Computed values

crystal  symmetry  case  theory  remark  result
F interstitial in amorphous In-Ga-Zn-O (In:Ga:Zn = 2:2:1)  -  site of a twofold-coordinated fluoride anion at charge -1, F–Zn and F–In distances of 1.96 and 2.10 Å respectively, Fermi energy at the conduction band edge, with respect to ½F2  HISS  a learned potential made the glass; not checked against measurements; one site in one model  formation energy in charge state -1 -4.17 eV
AlNi  Pm-3m  vacancy-assisted platinum migration, occupying the Ni lattice site, associated with a missing Ni atom  RPBE on r²SCAN geometries  not checked against measurements  solute–vacancy binding enthalpy at 0 K (positive when the pair is bound) 0.11 eV
amorphous In-Ga-Zn oxide (In:Ga:Zn = 1:2:1)  -  O atom (neighbours Ga at 1.89 Å (which has 4 O), In at 2.22 Å (5 O), In at 2.23 Å (5 O), In at 2.44 Å (6 O); 1.75 Å from the defect) at an O vacancy (charge +2; the missing O was bonded to 2 In and 1 Ga; nearest metals Ga at 2.0 Å, In at 2.0 Å, In at 2.9 Å, In at 3.4 Å and Ga at 3.5 Å), 1 eV broadening, energy scale calibrated to ZnO's measured peak  LAK with a full core hole on r²SCAN geometries  such values missed their lab check; a learned potential made the glass; includes a lasting rearrangement of the glass  O K-edge XANES onset energy at σ = 0.25 Mb 531.83 eV; center of gravity of the O K-edge absorption from 528 to 548 eV 538.15 eV; energy position of peak 1 of 3 in the O K-edge X-ray absorption near-edge structure 533.1 eV; O K-edge absorption peak energy (2nd of 3 peaks) 536.8 eV; oxygen K-edge NEXAFS peak position (3rd peak out of 3) 541.5 eV
As-doped Mo(100) (one substitutional As in the topmost layer)  -  -  rev-vdW-DF2  run without spin, though it may be magnetic; metastable, as the impurity lies lower away from the site  signed vertical distance of As above the clean slab's top atoms 0.02 angstrom; off-center displacement of As 0.19 angstrom; r(As–nearest Mo) 2.68 angstrom; Bader charge of the arsenic atom -0.66 e; maximum host-atom displacement 0.26 angstrom
wurtzite AlN containing 50 at.% scandium relative to total cations  -  (0001) film, +1% biaxial strain, one Al24Sc24N48 SQS  r²SCAN+rVV10  -  ρ 3.485 g/cm³; effective frequency of polar phonons polarised perpendicular to c 586 cm⁻¹; c-axis effective polar phonon wavenumber 365 cm⁻¹
N vacancy near the Si3N4/Al0.25Ga0.75N interface, polar faces of Al0.25Ga0.75N  -  5.8 Å deep in Al0.25Ga0.75N from interface 2, the N-polar (000-1) face of Al0.25Ga0.75N in contact with Si3N4, coordinated by 2 Al and 2 Ga  HSE06  one site in one model; this method missed its lab check  trap energy ET − Ev in Al0.25Ga0.75N band-edge reference, vertical transition +2 → +1 1.94 eV; relaxation energy after the vertical transition from charge +2 to +1 1.03 eV; 1D configuration coordinate offset ΔQ, charge states +2/+1 3.4 amu^½ Å
Pd at the Σ3 (112)[1-10] symmetric tilt grain boundary in fcc Cu  -  one solute atom per 0.63 nm²  r²SCAN  only its sign was checked against measurements  change in ideal work of separation per segregant atom, Rice-Wang thermodynamic model, segregant at its most favourable site on either fracture surface (negative if embrittling) 0.00 eV; change in work of separation per unit area (solute at its most stable site on either fracture surface) 0.00 J/m^2
amorphous Al2O3 on amorphous InGaZn4O7  -  O atom (bonded to 1 H at 0.97 Å, 1 Al at 1.80 Å and 1 Zn at 2.01 Å; bonded to the added H; 0.1 Å into the amorphous InGaZn4O7 from the interface) at C on O's site with added H (charge 0; spin moment 1 μB; 1.4 Å into the amorphous InGaZn4O7 from the interface) in a stack  HSE06 ΔSCF  atoms' shifts narrowly missed their lab check; one small model of the interface; the mean of any spin-split line; includes a wider rearrangement of the stack; a lower structure may be missing  O 1s core-level shift (CLS) referenced to the same atom in the defect-free cell 2.03 eV
amorphous In-Ga-Zn oxide (In:Ga:Zn = 5:1:3)  -  Zn atom (bonded to 3 O; to 4 O without the defect; 1.81 Å from the defect) at an O vacancy (charge 0; the missing O was bonded to 1 Ga and 2 Zn; nearest metals Ga at 1.6 Å, Zn at 1.7 Å, Zn at 1.8 Å, In at 3.0 Å and Ga at 3.4 Å)  r²SCAN  such values missed their lab check; a learned potential made the glass  QCC C_Q for Zn-67 -24.2 MHz; electric-field-gradient (EFG) asymmetry η 0.56
wurtzite-structure AlN with an overall cation-site Sc fraction of 25% and the dopants placed only in every other basal plane  -  unstrained Al36Sc12N48 supercell  r²SCAN+rVV10  -  V/N_cation 22.55 Å^3; c/a 1.571; ⟨u⟩ 0.3873
Br substituting for one Zr atom at a depth of 4.3 Å in Si-terminated ZrSi2(021)  -  axes c < a < b, Br relaxes off the site  RPBE on rescaled rev-vdW-DF2 geometries  the same calculation in rev-vdW-DF2 missed its lab check on pure metals; metastable, as a structure with a displaced host atom lies lower; reference state: a host atom moved far off its site  segregation energy relative to the equivalent site 4.6 Å below the surface (negative if this site is favored) 0.74 eV
gas-phase dissociative ionization e⁻ + NbO(OMe)2 → Nb(OMe)2 + O⁺ + 2 e⁻  -  -  r²SCAN-D4//ωB97X-D3(BJ)  not checked against measurements  0 K thermochemical threshold energy 20.99 eV
VSi2  P6222  substrate-free layer, 0.63 nm thick, parallel to the (0001) plane, 3 monolayers  RPBE on rescaled r²SCAN geometries  this method missed its lab check on elements' work functions  workfunction ϕ 3.96 eV
reactant complex of the gas-phase reaction Mo(N(CH3)2)4 + HOSiH2OSiH2OH → Mo(OSiH2OSiH2OH)(N(CH3)2)3 + HN(CH3)2  -  singlet; second reactant: a molecular model of a pair of neighbouring silanols; surface modeled: silica  ωB97X-D3(BJ)  -  d(H–N) for the bond formed by the reaction 1.79 angstrom; MBO of the H–N bond that forms in the reaction 0.07
beta-Si3N4  -  substitutional arsenic on the nitrogen site (As(N)), charge 0, on the N site with 3 Si at 1.73 to 1.74 Å, atom: Si with 3 N at 1.72 to 1.75 Å and 1 As at 2.19 Å, 2.2 Å from the defect  r²SCAN  -  QTAIM atomic charge of Si in the ground state 2.83 e; defect-induced change in the Bader charge on silicon -0.25 e
tmeda adsorbed on Co/Si-terminated CoSi(100)  -  tmeda: tetramethylethylenediamine  optB88-vdW//rev-vdW-DF2  the same calculation in rev-vdW-DF2 missed its lab check on binding energies  harmonic Gibbs free energy of adsorption at 10 Pa and 200 °C -0.51 eV; harmonic Gibbs free energy of adsorption at 10 Pa and 300 °C -0.19 eV; harmonic Gibbs free energy of adsorption at 10 Pa and 400 °C 0.12 eV